First-principles data

r2SCAN predicts that a phosphorus-on-oxygen substitution (P_O) (6-fold site) in RuSrBa₂O₆ in I4/m (1 in 24) (remark: not the ground state) has a substitution energy of 5.35 eV. r2SCAN+D3(BJ) gives a hafnium-on-tungsten substitution (Hf_W) in tungsten diarsenide in C2/m (1 in 12) a substitution energy of -2.08 eV. PET-OMat-S (machine-learned potential) predicts that a tungsten-on-molybdenum substitution (W_Mo) in RuMoVTa in P4mm (1 in 8) has a substitution energy of 0.17 eV. PBEsol gives a germanium-on-indium substitution (Ge_In) (next to 4 As) in In₂PAs in Pmn2₁ (1 in 16) (remark: doubtful) a substitution energy of 0.78 eV.